Simulation summary

ScCuAl2 (space group P4/mmm)
functional: PET-OMat-S (machine-learned potential)
elastic constant C44: 80.21 GPa
Poisson's ratio (Hill average): 0.261
longitudinal speed of sound in a polycrystal: 6.219 km/s
transverse speed of sound in a polycrystal: 3.537 km/s
elastic Debye temperature: 461.1 K